At the DFT-r2SCAN level, an O atom (bonded to 1 Ga and 2 Zn; 3.39 Å from the defect) at interstitial H (charge +1; as a hydroxyl; nearest metals Ga at 2.3 Å, Zn at 2.4 Å, Zn at 2.5 Å, Ga at 2.6 Å and Zn at 3.2 Å) in a-InGaZnO4 obtained at a quenching rate of 3 K ps⁻¹ (remark: such values missed their lab check; a learned potential made the glass) shows a ¹⁷O quadrupolar coupling constant C_Q of 3.77 MHz and an electric-field-gradient (EFG) asymmetry η of 0.78.